When rhombohedral VZrN$_2$ (space group R$\bar{3}$m) is calculated with PET-OMat-S (machine-learned potential), the B$_0$ is 225 GPa.